Compound, Space group, Functional, Result
Ho6Cu16Al7, Fm-3m, r²SCAN, width of the hyperbolic range of photon energy 0.00 eV; chroma C* 7; lightness L* 80; redness a* 3; yellowness b* 6; least plasma energy over polarisations 2.33 eV
MoFeSi, Pnma, r²SCAN, width of the hyperbolic range of photon energy 0.00 eV; chroma C* 3; lightness L* 77.6; redness a* 1; yellowness b* 3; least plasma energy over polarisations 1.29 eV
Hf5Al2C3, R-3m, r²SCAN, width of the hyperbolic range of photon energy 0.00 eV; chroma C* 5; lightness L* 72; redness a* 5; yellowness b* 1; least plasma energy over polarisations 1.83 eV
L10 CrPt, P4/mmm, r²SCAN, width of the hyperbolic range of photon energy 0.00 eV; chroma C* 10; lightness L* 80; redness a* -5; yellowness b* -9; least plasma energy over polarisations 4.79 eV
D03 TaW3, -, r²SCAN, width of the hyperbolic range of photon energy 0.00 eV; chroma C* 4; lightness L* 78; redness a* 3; yellowness b* 1; least plasma energy over polarisations 7.05 eV
PrTc4Si2, Cmmm, r²SCAN, width of the hyperbolic range of photon energy 0.00 eV; chroma C* 5; lightness L* 77; redness a* 1; yellowness b* -4; least plasma energy over polarisations 1.93 eV
UHfNb2C4, R3m, r²SCAN, width of the hyperbolic range of photon energy 0.00 eV; least plasma energy over polarisations 3.83 eV; ratio of the second-greatest to the greatest of the three principal plasma energies 1; transmittance of daylight through a film 200 nm thick 0.00 %; plasmonic quality −ε1/ε2 at 555 nm 0.00
Y3Ge4, Cmcm, r²SCAN, width of the hyperbolic range of photon energy 0.00 eV; chroma C* 4; lightness L* 76; redness a* 4; yellowness b* -1; least plasma energy over polarisations 2.57 eV
FeSiB, Cmcm, r²SCAN, width of the hyperbolic range of photon energy 0.40 eV; chroma C* 2; lightness L* 72; redness a* 2; yellowness b* -0.4; least plasma energy over polarisations 3.01 eV
La4Sb2Te, I-42d, r²SCAN+rVV10, width of the hyperbolic range of photon energy 0.00 eV; chroma C* 10; lightness L* 57; redness a* 0.00; yellowness b* -10; least plasma energy over polarisations 1.82 eV
Hf5N2, C2/c, r²SCAN, width of the hyperbolic range of photon energy 0.00 eV; chroma C* 2; lightness L* 73; redness a* 1; yellowness b* 2; least plasma energy over polarisations 2.13 eV
MnSn4, I4/mmm, r²SCAN+rVV10, width of the hyperbolic range of photon energy 0.00 eV; chroma C* 1; lightness L* 83; redness a* 0.00; yellowness b* 1; least plasma energy over polarisations 6.19 eV
Cu2TeS2, C2/m, r²SCAN+rVV10, width of the hyperbolic range of photon energy 0.00 eV; chroma C* 3; lightness L* 77.3; redness a* -3; yellowness b* 2; least plasma energy over polarisations 2.61 eV
Ti3ZnN, Cmcm, r²SCAN+rVV10, width of the hyperbolic range of photon energy 0.00 eV; chroma C* 4; lightness L* 77; redness a* 3; yellowness b* 3; least plasma energy over polarisations 1.75 eV
YCoC2, Amm2, r²SCAN, width of the hyperbolic range of photon energy 0.15 eV; chroma C* 7; lightness L* 65.4; redness a* 3; yellowness b* -6; least plasma energy over polarisations 1.96 eV
ZrTaN, P4/nmm, r²SCAN, width of the hyperbolic range of photon energy 0.00 eV; chroma C* 14; lightness L* 78; redness a* 0.00; yellowness b* 14; least plasma energy over polarisations 4.57 eV